{"formula": "CdCo4O5", "sg": "I-4m2, No. 119", "xc": "r2SCAN", "cell volume per atom [Å3/atom]": 12.5}
{"formula": "ordered Hf0.75Zr0.25O2", "sg": "I-42m, No. 121", "xc": "SevenNet-0 (machine-learned potential)", "cell volume per atom [Å3/atom]": 11.4}